Calculated properties

We ran r2SCAN+rVV10 on Ti-doped t-Hf0.5Zr0.5O2 (P42/nmc, 12.5% Ti on cation sites) (on a (111) polar-phase template at -2% epitaxial strain, in its own energetically favored orientation, one Hf14Zr14Ti4O64 quasirandom configuration) (remark: the tetragonal cell is distorted, and is tetragonal only on average) and found that its average Bader charge per Ti atom is 2.35 e, its average Bader charge per Hf atom is 2.73 e, its average Bader charge per Zr atom is 2.69 e and its average Bader charge per O atom is -1.33 e.